Calculated properties

r2SCAN predicts that R3m-phase InGaZnO4 doped on the In site at Ce/(Ce + In) = 25 at.% (3.1×10²¹ Ce atoms/cm³) (layered Ga/Zn ordering, periodically repeated neutral impurities, r2SCAN lattice of the pure host crystal, spin-orbit coupling not included) (remark: not checked against measurements; dopant states pin the Fermi level, so the carrier count is an estimate) has a band velocity relative to the undoped band's (corrected for the array's band folding, conduction band, at the level that 0.5 electrons per dopant would reach) of 1.01, a spectral weight kept by the unfolded band (conduction band, at the level that 0.5 electrons per dopant would reach) of 88 %, a share of the band on Ce (conduction band, at the level that 0.5 electrons per dopant would reach) of 2.9 % and a share of the band on the replaced atom before doping (conduction band, at the level that 0.5 electrons per dopant would reach) of 6.2 %.
LAK on r2SCAN geometries predicts that InAs (F-43m) with Mg on 6.25% of the In sites (1.1×10²¹ cm⁻³) (periodic array of neutral dopants, at the undoped r2SCAN+rVV10 lattice, no spin-orbit coupling) (remark: not checked against measurements) has a band velocity relative to the undoped band's (corrected for the array's band folding, at the Fermi surface) of 0.95, a spectral weight kept by the unfolded band (at the Fermi surface) of 97 %, a share of the band on Mg (at the Fermi surface) of 0.7 % and a share of the band on the replaced atom before doping (at the Fermi surface) of 1.7 %.